Relaxed structures from a DFT study of randomly placed Re atoms on W sites in W (Im-3m); 6.0 per 100 lattice sites

They can include metastable forms, forms that only their symmetry keeps from distorting, and reference structures, such as a clean host or a free molecule. Many lattices were held, and may come from another functional. Learned potentials proposed many of the starting structures, and made any amorphous part.

A periodic cell (12 Re and 188 W atoms), relaxed in PBEsol with the lattice free:
200
Lattice="-3.1395 -6.276 -12.5565 3.1391 -12.5547 6.2797 -14.1405 -1.5714 4.7131" pbc="T T T"
W -4.712 -7.853 -10.989
W -6.282 -9.414 -9.416
W -3.14 -9.42 -9.42
W -6.284 -6.276 -9.418
W -3.143 -6.276 -9.415
W -4.716 -10.987 -7.86
W -1.573 -10.986 -7.85
W -1.572 -14.123 -7.841
W -7.858 -10.994 -7.85
W -14.14 -7.857 -7.844
W -11.001 -7.848 -7.841
W -7.856 -7.849 -7.848
W -4.711 -7.846 -7.849
W -1.568 -7.844 -7.846
W -4.715 -4.7 -7.848
W -6.283 -15.694 -6.279
W -3.145 -15.695 -6.286
W -12.57 -12.559 -6.278
W -9.427 -12.556 -6.276
W -6.284 -12.554 -6.276
W -3.144 -12.558 -6.28
W -15.711 -9.417 -6.274
W -12.568 -9.417 -6.275
W -9.426 -9.416 -6.269
W -6.283 -9.416 -6.276
W -3.141 -9.415 -6.28
W -12.569 -6.278 -6.274
W -9.426 -6.278 -6.273
W -6.285 -6.275 -6.278
W -3.142 -6.27 -6.275
W -7.852 -17.26 -4.704
Re -4.715 -17.264 -4.707
W -1.579 -17.265 -4.707
W -14.142 -14.126 -4.705
W -10.995 -14.127 -4.707
W -7.853 -14.127 -4.715
W -4.714 -14.13 -4.709
W -1.574 -14.126 -4.7
W -14.142 -10.986 -4.711
W -11.003 -10.982 -4.703
W -7.857 -10.988 -4.709
W -4.712 -10.986 -4.712
W -1.57 -10.985 -4.704
W -14.139 -7.849 -4.706
W -10.998 -7.838 -4.701
W -7.857 -7.845 -4.704
W -4.712 -7.847 -4.707
W -1.565 -7.843 -4.703
W -7.864 -4.708 -4.708
W -4.713 -4.705 -4.707
W -1.566 -4.707 -4.693
W -9.428 -18.835 -3.136
W -6.286 -18.832 -3.135
W -12.571 -15.698 -3.137
W -9.426 -15.692 -3.134
W -6.284 -15.695 -3.138
W -3.143 -15.695 -3.144
W 0.002 -15.691 -3.136
W -12.569 -12.56 -3.139
W -9.426 -12.553 -3.134
W -6.282 -12.556 -3.139
W -3.141 -12.555 -3.138
W -0.002 -12.554 -3.125
W -12.566 -9.418 -3.136
W -9.425 -9.414 -3.124
W -6.285 -9.416 -3.135
W -3.143 -9.414 -3.139
W 0 -9.417 -3.134
W -15.712 -6.274 -3.13
W -12.568 -6.275 -3.133
W -9.424 -6.28 -3.126
W -6.283 -6.275 -3.137
W -3.142 -6.274 -3.138
W -6.283 -3.138 -3.139
W -3.142 -3.131 -3.142
W -14.144 -17.265 -1.566
W -10.997 -17.269 -1.564
W -7.855 -17.264 -1.559
W -4.715 -17.26 -1.572
W -14.14 -14.123 -1.557
W -10.999 -14.124 -1.565
W -7.853 -14.125 -1.567
W -4.704 -14.123 -1.572
Re -1.578 -14.13 -1.575
W -14.14 -10.987 -1.566
W -10.999 -10.984 -1.563
W -7.855 -10.986 -1.567
W -4.711 -10.986 -1.567
W -1.569 -10.991 -1.564
W -14.141 -7.849 -1.562
W -10.999 -7.844 -1.566
W -7.853 -7.848 -1.563
W -4.713 -7.847 -1.564
W -1.572 -7.841 -1.565
W -14.14 -4.706 -1.565
W -10.997 -4.707 -1.571
W -7.853 -4.707 -1.57
W -4.703 -4.707 -1.565
Re -1.57 -4.709 -1.557
W -1.57 -1.581 -1.569
W -12.572 -18.835 0.002
W -12.572 -15.695 0.007
W -9.428 -15.689 0.007
W -6.285 -15.694 0.002
W -3.144 -15.692 0.001
W -0.003 -15.68 0.003
W -12.565 -12.554 0.005
W -6.281 -12.553 0.003
W -3.132 -12.556 0
W -9.425 -12.545 0.007
Re 0.008 -12.541 0.013
W -12.556 -9.416 0.003
Re -9.425 -9.407 0.003
W -6.294 -9.414 0.004
W -3.143 -9.417 0.005
W 0 -9.419 0.01
W -12.56 -6.275 0.007
Re -9.425 -6.289 0.005
W -6.291 -6.278 0.003
W -3.147 -6.276 0
W 0.002 -6.28 0.003
W -9.427 -3.151 0.003
W -6.283 -3.139 0.003
W -3.139 -3.135 -0.001
W 0.01 -3.142 0.002
W 0 -0.007 -0.001
W -10.992 -17.267 1.574
Re -7.859 -17.263 1.577
W -11.001 -14.126 1.578
W -7.858 -14.132 1.575
W -4.715 -14.124 1.569
W -1.573 -14.118 1.559
W 1.571 -14.124 1.572
W -10.997 -10.983 1.576
W -7.858 -10.99 1.573
W -4.715 -10.983 1.574
W -1.569 -10.981 1.572
W -14.139 -7.849 1.576
W -10.998 -7.845 1.574
W -7.852 -7.849 1.574
W -4.715 -7.845 1.581
W -1.575 -7.837 1.57
W -14.136 -4.709 1.579
W -10.999 -4.71 1.578
W -7.854 -4.707 1.571
W -4.705 -4.707 1.57
Re -1.572 -4.707 1.556
W -7.855 -1.567 1.57
W -4.711 -1.564 1.57
W -12.584 -15.694 3.146
W -9.436 -15.69 3.146
W -6.287 -15.697 3.145
W -12.57 -12.558 3.148
W -9.429 -12.555 3.15
W -6.284 -12.557 3.146
W -3.138 -12.551 3.14
W -0.001 -12.544 3.133
W -12.571 -9.417 3.143
W -9.423 -9.416 3.134
W -6.278 -9.416 3.139
W -3.133 -9.415 3.142
Re 0 -9.418 3.137
W -12.58 -6.277 3.144
W -9.43 -6.281 3.134
W -6.287 -6.276 3.14
W -3.142 -6.279 3.141
W -0.003 -6.289 3.14
W -12.569 -3.138 3.141
W -9.427 -3.146 3.142
W -6.284 -3.139 3.144
W -11.009 -14.123 4.714
W -7.864 -14.129 4.712
W -4.719 -14.121 4.71
W -1.574 -14.121 4.706
W -11.003 -10.984 4.715
W -7.858 -10.986 4.711
W -4.715 -10.978 4.714
W -1.575 -10.983 4.716
W 1.57 -10.989 4.71
W -10.996 -7.839 4.709
W -7.851 -7.847 4.709
Re -4.719 -7.848 4.709
W -1.582 -7.846 4.709
Re -11 -4.711 4.712
W -7.865 -4.711 4.71
W -9.426 -15.687 6.283
W -12.558 -12.556 6.286
Re -9.428 -12.556 6.284
W -6.294 -12.561 6.283
W -3.151 -12.557 6.282
W -0.005 -12.556 6.274
W -12.568 -9.42 6.286
W -9.427 -9.425 6.278
W -6.286 -9.421 6.279
W -12.581 -6.281 6.28
W -11.008 -14.123 7.849
W -7.861 -14.13 7.854
W -11.008 -10.985 7.853
W -7.861 -10.99 7.853
W -9.43 -12.557 9.414

A periodic cell (12 Re and 188 W atoms), relaxed in PBEsol with the lattice free:
200
Lattice="-0.0016 -6.2615 -12.5416 -12.5608 -6.2768 3.1415 -6.2871 12.5628 -6.2915" pbc="T T T"
W -7.867 4.729 -17.265
W -12.57 3.152 -15.699
W -9.429 3.158 -15.696
W -6.29 3.157 -15.695
W -6.289 6.297 -15.702
W -10.996 -1.553 -14.121
W -7.855 -1.557 -14.121
W -4.713 -1.56 -14.122
W -17.28 -1.546 -14.126
W -14.136 -1.549 -14.122
W -17.279 1.59 -14.131
W -14.141 1.59 -14.127
W -10.998 1.59 -14.128
W -7.857 1.585 -14.123
W -4.715 1.585 -14.123
W -10.997 4.727 -14.135
W -7.862 4.725 -14.13
W -4.718 4.728 -14.123
W -15.709 -3.12 -12.55
W -12.566 -3.12 -12.552
W -15.706 0.019 -12.559
W -12.567 0.018 -12.563
W -9.428 0.015 -12.554
W -6.285 0.011 -12.552
W -15.71 3.159 -12.557
W -12.568 3.155 -12.56
W -9.425 3.157 -12.557
W -6.285 3.155 -12.554
W -9.428 6.297 -12.559
W -6.286 6.296 -12.558
W -9.42 -3.13 -12.55
W -6.282 -3.135 -12.549
W -3.145 -3.128 -12.546
W -3.144 0.012 -12.55
W -14.13 -7.836 -10.978
W -10.988 -7.84 -10.98
W -7.847 -7.836 -10.978
Re -4.704 -7.839 -10.969
W -14.135 -4.692 -10.979
W -10.992 -4.698 -10.982
W -7.85 -4.695 -10.979
W -4.715 -4.709 -10.991
W -1.576 -4.698 -10.982
W -14.135 -1.553 -10.985
W -10.995 -1.556 -10.983
W -7.855 -1.557 -10.98
W -4.714 -1.564 -10.983
W -1.572 -1.557 -10.979
W -17.278 1.588 -10.983
W -14.14 1.587 -10.986
W -10.998 1.587 -10.987
W -7.857 1.584 -10.984
W -4.715 1.586 -10.981
W -14.136 4.727 -10.989
W -10.997 4.728 -10.99
W -7.854 4.728 -10.987
W -4.716 4.73 -10.98
W -7.854 7.867 -10.992
W -12.565 -9.404 -9.406
W -9.422 -9.404 -9.403
W -12.563 -6.266 -9.409
W -9.42 -6.266 -9.413
W -6.282 -6.27 -9.419
W -3.144 -6.267 -9.412
W -15.706 -3.123 -9.411
W -12.565 -3.124 -9.412
W -9.425 -3.125 -9.409
W -6.283 -3.133 -9.414
W -3.142 -3.129 -9.408
W -15.708 0.017 -9.415
W -12.567 0.016 -9.417
W -9.425 0.014 -9.412
W -6.284 0.012 -9.412
W -3.142 0.012 -9.41
W -15.71 3.154 -9.42
W -12.569 3.159 -9.417
W -9.425 3.156 -9.418
W -6.284 3.156 -9.416
W -3.145 3.154 -9.415
W -12.568 6.299 -9.412
W -9.429 6.301 -9.419
W -6.288 6.298 -9.421
W -6.295 9.436 -9.427
W -17.277 4.72 -7.851
W -14.139 4.724 -7.852
W -10.996 4.726 -7.851
W -7.852 4.722 -7.851
Re -4.714 4.724 -7.851
W -10.997 7.868 -7.853
W -7.855 7.859 -7.858
W -4.717 7.856 -7.861
W -10.991 -7.837 -7.841
W -7.848 -7.834 -7.839
W -14.133 -4.695 -7.841
W -10.992 -4.697 -7.839
W -7.852 -4.695 -7.839
W -4.711 -4.699 -7.843
W -1.57 -4.697 -7.836
W -14.139 -1.553 -7.842
W -10.994 -1.556 -7.838
W -7.854 -1.557 -7.84
W -4.714 -1.557 -7.84
W -1.574 -1.559 -7.84
Re -17.277 1.586 -7.847
W -14.142 1.588 -7.849
W -10.997 1.586 -7.845
W -7.854 1.584 -7.843
W -4.714 1.588 -7.843
W -12.563 -9.405 -6.266
W -12.563 -6.266 -6.267
W -9.423 -6.265 -6.268
W -6.284 -6.268 -6.271
W -12.566 -3.127 -6.272
W -9.422 -3.125 -6.268
W -6.279 -3.13 -6.269
W -3.141 -3.13 -6.264
W -0.003 -3.128 -6.265
W -15.708 0.016 -6.278
W -12.564 0.016 -6.273
W -9.423 0.013 -6.269
W -6.285 0.012 -6.269
W -3.141 0.008 -6.267
W -9.426 3.15 -6.28
W -3.143 3.149 -6.279
W -15.712 3.157 -6.283
W -12.57 3.164 -6.28
W -6.281 3.152 -6.28
W -15.71 6.293 -6.282
Re -12.573 6.293 -6.278
W -9.435 6.292 -6.285
W -6.286 6.287 -6.286
W -9.431 9.426 -6.297
W -6.29 9.428 -6.295
W -10.991 -7.838 -4.696
W -14.136 -4.696 -4.701
W -10.993 -4.695 -4.693
W -7.85 -4.698 -4.699
W -4.709 -4.696 -4.698
W -14.136 -1.559 -4.703
W -10.993 -1.557 -4.692
W -7.854 -1.562 -4.701
W -4.712 -1.559 -4.696
W -1.57 -1.565 -4.704
W -14.139 1.583 -4.715
W -10.996 1.58 -4.708
W -7.852 1.578 -4.705
W -4.711 1.578 -4.703
W -17.28 4.726 -4.72
W -14.137 4.724 -4.715
W -10.997 4.721 -4.715
W -7.856 4.716 -4.718
W -4.711 4.713 -4.719
W -14.14 7.858 -4.719
W -11 7.862 -4.721
W -7.863 7.857 -4.721
W -4.715 7.851 -4.724
W -15.7 6.284 -3.154
Re -12.567 6.284 -3.157
W -9.434 6.282 -3.151
W -12.562 -6.267 -3.126
W -9.421 -6.265 -3.124
W -12.563 -3.13 -3.132
W -9.422 -3.119 -3.134
W -6.277 -3.127 -3.128
Re -3.137 -3.127 -3.134
W -15.702 0.008 -3.144
W -12.553 0.008 -3.137
Re -9.411 0.014 -3.142
W -6.282 0.006 -3.127
W -3.138 -0.004 -3.135
W -15.705 3.147 -3.146
W -9.426 3.141 -3.145
W -6.285 3.138 -3.142
W -3.138 3.136 -3.144
W -12.564 3.151 -3.148
W -6.287 6.279 -3.149
W -3.141 6.277 -3.148
W -14.129 -4.702 -1.561
W -10.993 -4.699 -1.552
W -7.858 -4.698 -1.561
W -14.128 -1.563 -1.574
Re -10.997 -1.578 -1.557
W -7.858 -1.565 -1.57
W -4.717 -1.555 -1.554
W -1.578 -1.565 -1.562
W -14.13 1.575 -1.575
W -10.987 1.563 -1.576
W -7.843 1.57 -1.574
Re -4.699 1.577 -1.58
W -1.566 1.567 -1.572
Re -12.571 -6.284 -0.003
W -12.561 -3.148 0.003
W -9.416 -3.135 -0.001
W -6.279 -3.136 0.004
W -12.559 -0.002 -0.005
W -9.417 -0.003 -0.013
Re -6.304 -0.001 -0.006
W -3.151 -0.004 -0.008
Re -10.984 -4.698 1.575
W -12.561 -6.276 3.13

A periodic cell (12 Re and 188 W atoms), relaxed in PBEsol with the lattice free:
200
Lattice="0.0001 12.5708 6.2853 0.0002 6.2853 -12.5704 -15.6806 -0.0002 0.0001" pbc="T T T"
W -6.271 6.288 -12.566
W -14.111 7.854 -10.999
W -10.978 7.856 -10.998
W -7.84 7.858 -10.994
W -4.704 7.864 -11
W -1.568 7.855 -10.997
W -12.548 6.284 -9.427
W -9.404 6.285 -9.424
W -6.27 6.288 -9.418
W -3.138 6.29 -9.425
W -0.004 6.294 -9.428
Re -15.672 9.422 -9.435
W -12.55 9.428 -9.433
W -9.407 9.429 -9.427
W -6.264 9.427 -9.427
W -3.123 9.429 -9.429
W -9.408 12.569 -9.427
W -0.001 12.556 -9.42
W -14.112 4.717 -7.856
W -10.978 4.712 -7.856
W -7.843 4.713 -7.853
W -1.568 4.717 -7.858
W -14.113 7.86 -7.857
W -10.977 7.854 -7.855
W -7.841 7.855 -7.852
W -4.7 7.861 -7.855
W -1.565 7.868 -7.857
W -14.126 10.999 -7.859
W -10.981 10.999 -7.856
W -7.837 10.997 -7.857
W -4.698 10.998 -7.869
Re -1.593 11.001 -7.859
W -14.113 14.139 -7.858
W -10.979 14.142 -7.856
W -7.842 14.142 -7.853
W -4.698 14.139 -7.859
W -4.706 4.718 -7.849
W -1.563 14.13 -7.843
W -15.675 3.146 -6.287
Re -12.546 3.144 -6.285
W -9.413 3.144 -6.287
W -3.136 3.146 -6.284
W -6.274 3.152 -6.281
W -12.542 6.279 -6.281
W -9.401 6.284 -6.283
Re -6.27 6.287 -6.283
W -3.144 6.289 -6.282
W -0.002 6.293 -6.287
W -12.551 9.428 -6.289
W -9.406 9.428 -6.283
W -6.268 9.421 -6.286
W -3.135 9.428 -6.286
W -0.004 9.442 -6.3
Re -15.655 12.572 -6.289
W -12.547 12.577 -6.285
W -9.411 12.571 -6.278
W -6.268 12.568 -6.284
W -3.121 12.571 -6.286
W -15.674 15.701 -6.284
Re -12.55 15.709 -6.284
W -9.415 15.709 -6.282
W -6.271 15.714 -6.286
W -3.131 15.709 -6.286
W 0.001 18.85 -6.285
W -9.409 18.853 -6.284
W -14.113 4.713 -4.714
W -10.977 4.714 -4.713
W -7.842 4.716 -4.712
W -4.704 4.717 -4.7
W -1.569 4.716 -4.714
W -14.112 7.857 -4.714
W -10.976 7.857 -4.712
W -7.84 7.859 -4.713
W -4.704 7.856 -4.703
W -1.569 7.868 -4.718
W -14.113 11.001 -4.718
W -10.979 11.002 -4.713
W -7.842 11.001 -4.715
W -4.699 11 -4.718
W -1.563 11.015 -4.731
W -14.122 14.142 -4.713
W -10.982 14.142 -4.712
W -7.841 14.141 -4.713
W -4.7 14.143 -4.714
Re -1.577 14.149 -4.708
W -14.113 17.28 -4.713
W -10.978 17.282 -4.712
W -7.842 17.283 -4.711
W -4.701 17.286 -4.71
W -1.566 17.278 -4.714
W -0.003 9.434 -3.151
W -0.001 12.571 -3.156
W -12.546 3.145 -3.147
W -9.409 3.141 -3.144
W -6.27 3.146 -3.143
W -3.134 3.144 -3.14
W -0.001 3.142 -3.143
W -12.545 6.286 -3.137
W -9.404 6.29 -3.14
W -6.27 6.288 -3.148
W -3.138 6.287 -3.142
W -0.003 6.289 -3.14
W -12.543 9.427 -3.139
W -9.405 9.438 -3.141
W -6.272 9.428 -3.144
W -3.137 9.429 -3.142
W -12.541 12.573 -3.145
Re -9.406 12.569 -3.144
W -6.278 12.569 -3.143
W -3.138 12.57 -3.147
W -15.676 15.716 -3.145
W -12.543 15.713 -3.14
W -9.412 15.704 -3.143
W -6.273 15.713 -3.139
W -3.134 15.714 -3.143
W -14.113 1.57 -1.572
W -10.976 1.57 -1.572
W -7.84 1.572 -1.57
W -4.704 1.585 -1.57
W -1.569 1.571 -1.571
W -14.116 4.715 -1.57
W -10.974 4.715 -1.571
W -7.828 4.716 -1.568
Re -4.703 4.723 -1.561
W -1.579 4.717 -1.565
Re -4.702 7.847 -1.57
W -14.115 7.855 -1.571
W -10.975 7.857 -1.57
W -7.833 7.857 -1.573
W -1.574 7.857 -1.573
W -14.111 10.997 -1.574
W -10.977 11 -1.573
W -7.84 10.998 -1.573
W -4.706 10.988 -1.573
W -1.569 10.999 -1.581
W -14.114 14.143 -1.576
W -10.978 14.142 -1.571
W -7.843 14.143 -1.572
W -4.704 14.14 -1.573
W -1.567 14.142 -1.58
W -12.547 3.147 -0.002
W -9.408 3.143 0.001
W -6.271 3.145 0.002
W -3.133 3.144 0.005
W 0.001 3.143 0.007
W -15.676 6.282 0.007
Re -12.544 6.285 0.001
W -9.411 6.286 0.001
W -6.272 6.285 -0.003
W -3.133 6.286 0
W -12.547 9.421 0.004
W -9.409 9.428 -0.001
W -6.27 9.424 -0.001
W -3.135 9.424 -0.002
W -0.001 9.425 -0.001
W -12.544 12.574 -0.003
W -9.41 12.572 -0.008
W -6.274 12.573 -0.001
W -3.136 12.57 -0.003
W 0 12.572 -0.006
W -14.115 4.712 1.574
W -10.974 4.713 1.572
W -7.831 4.712 1.572
Re -4.7 4.716 1.565
W -1.576 4.711 1.581
W -4.704 7.847 1.562
W -14.111 7.854 1.571
W -10.976 7.854 1.571
W -7.839 7.855 1.571
W -1.57 7.851 1.576
W -14.113 10.999 1.572
W -10.978 10.999 1.572
W -7.842 10.999 1.571
W -4.703 10.994 1.57
W -1.566 10.998 1.57
W -14.112 14.142 1.569
W -10.98 14.142 1.569
W -7.844 14.143 1.57
W -4.704 14.145 1.574
W -1.565 14.141 1.567
W -12.55 6.283 3.139
W -6.269 6.284 3.14
W -3.132 6.286 3.141
W -12.545 9.425 3.147
W -9.408 9.428 3.146
W -6.271 9.426 3.142
W -3.137 9.426 3.142
W 0 9.419 3.148
W -12.546 12.57 3.142
W -9.405 12.569 3.141
W -6.27 12.571 3.144
W -3.137 12.571 3.142
W -0.004 12.568 3.143
W -14.111 10.996 4.714
W -10.979 10.998 4.716
W -7.844 11 4.715
W -4.705 11.003 4.714
W -1.566 10.991 4.716
W -12.543 12.564 6.283
W -3.136 12.569 6.285
